First-principles data

According to r2SCAN+rVV10, Cu2SnBr6 (No. 148) has a calculated energy band gap of 0.44 eV.

At the r2SCAN+rVV10 level, the InGaO3 II(10-10) surface shows an E_vac − E_CBM (semilocal DFT) of 4.28 eV and an ionisation potential from a semi-local functional of 6.63 eV.

At the r2SCAN meta-GGA level, the Cu2MgSiTe3S(010) surface (No. 8) (remark: on (010), next to Cu) shows an Ea(H2* dissociation, r2SCAN) of 0.72 eV, a dissociative adsorption barrier of gas-phase H2 (r2SCAN) of 0.589 eV and a r2SCAN saddle-point energy for H2 dissociation of 0.59 eV.

At the r2SCAN+U level, 6H-cesium manganese fluoride shows a total magnetic moment per atom of 0.00 μ_B/atom.

According to r2SCAN+U, TlCa8Cr7F40 (No. 2) has a modulus of elasticity in shear of 32 GPa and a modulus of elasticity in tension of 79 GPa.

According to RPBE, the Ca7In3O2(010) surface (No. 65) has a DFT (RPBE) adsorption energy for H* of -0.60 eV.

According to r2SCAN meta-GGA, Rh7In3 (No. 11) has a calculated energy band gap of 0.00 eV.

At the r2SCAN meta-GGA level, monoclinic CoGe (C2/m) shows a modulus of elasticity in shear of 96 GPa and a modulus of elasticity in tension of 242 GPa.

According to a hydrogen-like model (on r2SCAN+rVV10's band mass), a F(i) center in ZnIn2SnAs4 (No. 121) (remark: a hydrogen-like estimate) has an acceptor charge transition level referenced to the VBM of 0.02 eV and a deepest defect energy level (above the VBM or below the CBM, whichever is closer) of 0.02 eV.

According to DFT-LDA, the La4PdCu3(10-1) surface (No. 6) has a surface energy γ of 1.12 J/m².

At the r2SCAN meta-GGA level, an isolated Ni impurity in Ti2CN (No. 123) shows a ΔH_sol(Ni) of 2.47 eV, a ΔH_sol(Ni) at saturation of 2.52 eV and a volume change per Ni solute atom of 7.6 Å3.

According to r2SCAN meta-GGA, Hf3AuN (No. 221) has an E_form of -1.02 eV per atom.

At the HSE06, of the electrons alone, at long wavelengths level, β-bismuth tetratitanate shows a birefringence Δn of 0.166 and a RI of 2.356.

According to r2SCAN meta-GGA, the La27WPt17(010) surface (No. 1) has a surface energy γ of 0.84 J/m².

At the r2SCAN+rVV10 level, CuIn3Sb2Te2 (No. 35) shows a modulus of elasticity in shear of 21 GPa and a modulus of elasticity in tension of 54 GPa.

According to r2SCAN+rVV10, MnGe2Te4 (No. 166) has a density of 6.22 g/cm^3, a ΔE vs. competing phases of 5 meV atom⁻¹, a cohesive energy of the solid of 3.30 eV per atom and a density of states at the Fermi level of 0.31 per eV per atom.

According to r2SCAN meta-GGA, Ag3P2O7 (No. 74) has a total magnetic moment per atom of 0.00 μ_B/atom.

At the r2SCAN+rVV10 level, InAsSe (Pbam) shows a bulk elastic modulus of 24 GPa.

According to r2SCAN meta-GGA, the TbNiGa4(010) surface (No. 63) (NM calculation) has a work function Φ of 4.30 eV.

At the r2SCANh level, ZnSiAsP (No. 24) shows a calculated energy band gap of 1.89 eV.

At the r2SCAN, against HSE06's band edges level, a Co(B) center in c-boron nitride shows a defect donor level below the conduction band edge of 4.18 eV, an acceptor charge transition level referenced to the VBM of 2.66 eV, a deepest defect energy level (above the VBM or below the CBM, whichever is closer) of 2.66 eV, a defect-related photoluminescence (PL) peak energy of 2.67 eV and a classical carrier capture barrier ΔEb of 3.92 eV.

According to r2SCAN+rVV10, the (111) surface of CuIn31Sn16Se16 (P2) has a surface energy γ of 0.55 J/m².

According to r2SCAN+U+rVV10, a (213)-oriented surface of EuMoO4 (europium(II) molybdate) (No. 88) has a work function Φ of 4.46 eV.

At the r2SCAN+rVV10 level, Ti3Sn5S12 (No. 6) shows an atomic volume of 22.1 Å^3/atom.

According to r2SCAN meta-GGA, Hf2MoIn (Fm-3m) has a modulus of elasticity in shear of 44 GPa and a modulus of elasticity in tension of 119 GPa.

At the r2SCAN meta-GGA level, the (011) surface of orthorhombic NiGe (Pnma) (slab: large) shows a DFT-r2SCAN COOH adsorption energy of -0.66 eV, a DFT-r2SCAN HCOO adsorption energy of -1.62 eV and an adsorption energy of COOH relative to that of HCOO at the r²SCAN level of 0.961 eV.

At the r2SCAN meta-GGA level, the PbTiO4(100) surface (No. 109) shows a valence band maximum below the vacuum level of 7.55 eV.

At the HSE06 hybrid DFT level, AgMg2GaSe4 (No. 31) shows a total magnetic moment per atom of 0.00 μ_B/atom.

According to r2SCAN+rVV10, Cu2ZnSnTeSe3 (No. 8) has a density of 5.83 g/cm^3, a ΔE vs. competing phases of 30 meV atom⁻¹ and a cohesive energy of the solid of 3.40 eV per atom.

At the r2SCAN meta-GGA level, SnTaO3 (No. 5) shows a modulus of elasticity in shear of 37 GPa and a modulus of elasticity in tension of 95 GPa.

According to GGA-PBEsol, B32 LiIn has an E_form of -0.30 eV per atom.

At the r2SCAN+rVV10 level, the SnSb3(10-14) surface (No. 166) shows a work function Φ of 4.67 eV.